First-principles data

| Compound | Case | Method | Br self-force constant along the softest principal axis [eV/Å²] | on-site force constant of Br along the intermediate principal axis [eV/Å²] | on-site spring constant k_max of bromine in the direction of greatest stiffness [eV/Å²] |
|---|---|---|---|---|---|
| AlN | N-site Br, q = +2 | r2SCAN | 12.3 | 14.2 | 14.2 |